First-principles data

| crystal | symmetry | method | remark | transport spin polarization for the optimal current direction [%] | maximum altermagnetic spin splitting [eV] | avg. altermagnetic splitting ΔE_avg [eV] |
|---|---|---|---|---|---|---|
| MnFe3Al4 | I4/mmm | DFT-r2SCAN | not an altermagnet | 0.00 | 0.00 | 0.000 |
| D019 Co3Pt | P63/mmc | DFT-r2SCAN | not an altermagnet | 0.00 | 0.00 | 0.000 |
| NiC2O4 | P21/c | r²SCAN+U | not an altermagnet | 0.00 | 0.00 | 0.000 |
| alpha-Cu(IO3)2 | - | r²SCAN+U | not an altermagnet | 0.00 | 0.00 | 0.000 |